{"compound": "pristine copper (111) substrate", "system": "surface Cu atom (bonded to 9 Cu, and to Mo of the adsorbate; 0.1 Å above the adsorbate-free surface's top heavy atom) beside the adsorbed product of the step MoO2Cl* → MoO2* + Cl* (earlier: MoO2Cl2 dissociates at its bond to Cl), coverage 1.14 × 10¹⁴ cm⁻²", "method": "r2SCAN+rVV10", "remark": "the product may have lower forms", "smallest bond length d(Cu–Cu) [angstrom]": 2.45, "maximum Cu–Cu bond length [angstrom]": 2.55, "bond length between surface Cu and adsorbate Mo [angstrom]": 3.02}